Calculations on trigonal LiYPt₂Ga₂ in P3̄m1, No. 164 with DFT (r2SCAN) yield a mean Bader charge (Li) of 0.86 e, a mean Bader charge (Y) of 1.84 e, a mean Bader charge (Pt) of -1.67 e and a mean Bader charge (Ga) of 0.31 e. Calculations on cubic Fr₂NaRuF₆ in Fm3̄m, No. 225 with DFT (r2SCAN) yield a mean Bader charge (Fr) of 0.94 e, a mean Bader charge (Na) of 0.92 e, a mean Bader charge (Ru) of 1.77 e and a mean Bader charge (F) of -0.76 e. Calculations on cubic AgMg₃S₄ in Pm3̄m, No. 221 with DFT (r2SCAN) yield a mean Bader charge (Ag) of 0.56 e, a mean Bader charge (Mg) of 1.71 e and a mean Bader charge (S) of -1.42 e. With DFT (r2SCAN), we obtain for monoclinic Y₆Ge₂C in P2₁/c, No. 14 a mean Bader charge (Y) of 1.24 e, a mean Bader charge (Ge) of -2.51 e and a mean Bader charge (C) of -2.43 e. With DFT (r2SCAN), we obtain for orthorhombic TiV₂Ga₃ in Cmmm, No. 65 a mean Bader charge (Ti) of 1.06 e, a mean Bader charge (V) of 0.59 e and a mean Bader charge (Ga) of -0.74 e. Calculations on tetragonal Nb₂Ru₅SnB₂ in P4/mbm, No. 127 with DFT (r2SCAN) yield a mean Bader charge (Nb) of 1.36 e, a mean Bader charge (Ru) of -0.56 e, a mean Bader charge (Sn) of 0.52 e and a mean Bader charge (B) of -0.24 e. With DFT (r2SCAN), we obtain for monoclinic Sc₆SnAs₂Te₃ in C2/m, No. 12 a mean Bader charge (Sc) of 1.59 e, a mean Bader charge (Sn) of -1.74 e, a mean Bader charge (As) of -1.88 e and a mean Bader charge (Te) of -1.35 e. Calculations on monoclinic RbMnP₂O₇ in P2₁/c, No. 14 with r2SCAN+U yield a mean Bader charge (Rb) of 0.90 e, a mean Bader charge (Mn) of 1.98 e, a mean Bader charge (P) of 3.87 e and a mean Bader charge (O) of -1.52 e. With DFT (r2SCAN), we obtain for YTaRu2 in Fm-3m a mean Bader charge (Y) of 1.56 e, a mean Bader charge (Ta) of 1.04 e and a mean Bader charge (Ru) of -1.30 e. With r2SCAN+U+rVV10, we obtain for triclinic C₁₂H₁₄MnN₄O₁₄ in P1̄, No. 2 a mean Bader charge (Mn) of 1.66 e, a mean Bader charge (C) of 0.52 e, a mean Bader charge (O) of -0.95 e, a mean Bader charge (N) of -0.16 e and a mean Bader charge (H) of 0.43 e. Calculations on orthorhombic TiVB₄ in Immm, No. 71 with DFT (r2SCAN) yield a mean Bader charge (Ti) of 1.53 e, a mean Bader charge (V) of 1.30 e and a mean Bader charge (B) of -0.71 e. Calculations on orthorhombic VAu₂ in Immm, No. 71 with DFT (r2SCAN) yield a mean Bader charge (V) of 1.26 e and a mean Bader charge (Au) of -0.63 e. With r2SCAN+rVV10, we obtain for KSbSeS in C2 a mean Bader charge (K) of 0.81 e, a mean Bader charge (Sb) of 1.07 e, a mean Bader charge (Se) of -0.89 e and a mean Bader charge (S) of -1.00 e. With DFT (r2SCAN), we obtain for ZrNb2Co in P21/m a mean Bader charge (Zr) of 1.15 e, a mean Bader charge (Nb) of 0.18 e and a mean Bader charge (Co) of -1.50 e. With DFT (r2SCAN), we obtain for alpha2-Au₃Zn a mean Bader charge (Au) of -0.23 e and a mean Bader charge (Zn) of 0.69 e. Calculations on monoclinic LiLaO₂ in P2₁/c, No. 14 with DFT (r2SCAN) yield a mean Bader charge (Li) of 0.88 e, a mean Bader charge (La) of 2.06 e and a mean Bader charge (O) of -1.47 e.